Simulation summary

| compound | space group | system | functional | remark | result |
|---|---|---|---|---|---|
| Pt3IrSb8 | R-3, #148 | neutral He interstitial, 24-atom cell | AM05 | - | density of states within about 0.4 eV of the Fermi energy 0.370 states/eV per atom |
| Ru2YCP | C2/c, #15 | La on the Y site, 1 in 6 | DFT-r2SCAN | - | density of states within about 0.4 eV of the Fermi energy 0.349 states/eV per atom |
| In4CuAg | Cccm, #66 | neutral Ag-on-Cu antisite, 36-atom cell | HSE03 | - | density of states within about 0.4 eV of the Fermi energy 0.318 states/eV per atom |
| TiCoNiCu | Pmmm | Pt substituting for Ni, 1 in 8 | DFT-r2SCAN | - | density of states within about 0.4 eV of the Fermi energy 0.385 states/eV per atom |
| GaRhZr | P-62m, #189 | Sc on the Zr site, 11.1% Sc | AM05 | doubtful: the cells may differ in a second way, such as a distortion that only some of them made, so their differences needn't come from the stated change | density of states within about 0.4 eV of the Fermi energy 0.578 states/eV per atom |
| Ga4CuPt3Y2 | P-4m2, #115 | - | DFT-HSE06 | - | density of states within about 0.4 eV of the Fermi energy 0.431 states/eV per atom |
| AgAu3 | Cmmm, #65 | neutral missing Ag atom, 32-atom cell | WC | - | density of states within about 0.4 eV of the Fermi energy 0.274 states/eV per atom |
| Ga5AlN3As3 | P31m | - | DFT-HSE06 | - | density of states within about 0.4 eV of the Fermi energy 0.084 states/eV per atom |
| TiTaNbCo9 | Amm2 | neutral Co vacancy (next to 8 Co, 1 Nb, 1 Ta and 2 Ti), 24-atom cell | DFT-PBEsol | - | density of states within about 0.4 eV of the Fermi energy 1.267 states/eV per atom |
| HfZr4TiN6 | P3m1 | Sn substituting for Zr (site 1 of 4), 1 in 16 | HISS | - | density of states within about 0.4 eV of the Fermi energy 0.276 states/eV per atom |
| NiZr2Si3 | Fmmm, #69 | Ti on the Zr site (next to 2 Ni and 10 Si), 1 in 8 | OFR2 | - | density of states within about 0.4 eV of the Fermi energy 0.308 states/eV per atom |
| Al10Cu2MoW3 | P4/mmm, #123 | Zn on the Al site (next to 6 Al, 2 Cu, 1 Mo and 3 W), 1 in 20 | DFT-r2SCAN | - | density of states within about 0.4 eV of the Fermi energy 0.167 states/eV per atom |
| SrAu2Ga2 | Cmme | Hg substituting for Ga (5-fold site), 1 in 12 | DFT-r2SCAN | - | density of states within about 0.4 eV of the Fermi energy 0.411 states/eV per atom |
| PdIrLaSb2 | Cmme, #67 | P on the Sb site (4-fold site), 1 in 12 | mBEEF | - | density of states within about 0.4 eV of the Fermi energy 0.412 states/eV per atom |
| Ag2YSi2 | I4/mmm, #139 | neutral Si self-interstitial, 25-atom cell | DFT-r2SCAN | - | density of states within about 0.4 eV of the Fermi energy 0.222 states/eV per atom |
| BaSb | P-1, #2 | - | rMS-RPBEl | - | density of states within about 0.4 eV of the Fermi energy 0.248 states/eV per atom |
| La2Pd4InGe3 | P-4m2 | - | AM05 | - | density of states within about 0.4 eV of the Fermi energy 0.598 states/eV per atom |
| Bi3TeSe3 | P21/m | - | DFT-PBEsol | - | density of states within about 0.4 eV of the Fermi energy 0.324 states/eV per atom; G_VRH 12.36 GPa; Hill Young's modulus E_H 33.37 GPa; ν_VRH 0.350; longitudinal wave speed c_L in a polycrystal 2.701 km/s; v_t (polycrystal) 1.298 km/s |
| Co4MnTi | F-43m, #216 | Al on the Co site, 1 in 16 | r²SCAN+rVV10 | doubtful | density of states within about 0.4 eV of the Fermi energy 0.861 states/eV per atom; degree of spin polarisation around E_F -44.83 %; net μ_spin per cell 35.72 Bohr magnetons; maximum local spin moment 3.786 Bohr magnetons |
| Ga9Hf2Sc | P4/mmm, #123 | neutral Ga-on-Sc antisite, 48-atom cell | DFT-r2SCAN | - | density of states within about 0.4 eV of the Fermi energy 0.346 states/eV per atom |
| MoTi3Si4 | Pmmm, #47 | - | DFT-HSE06 | - | density of states within about 0.4 eV of the Fermi energy 0.403 states/eV per atom |
| V6AuSi | Pm-3 | neutral Au-on-Si antisite, 32-atom cell | DFT-r2SCAN | - | density of states within about 0.4 eV of the Fermi energy 1.116 states/eV per atom; net μ_spin per cell 0.000 Bohr magnetons; maximum local spin moment 0.000 Bohr magnetons |
| Cu2ZnGeSTe3 | Cm | - | DFT-PBEsol | - | density of states within about 0.4 eV of the Fermi energy 0.151 states/eV per atom |
| Mg2PdZn5 | I4/mmm | neutral Pd vacancy, 32-atom cell | DFT-r2SCAN | - | density of states within about 0.4 eV of the Fermi energy 0.300 states/eV per atom |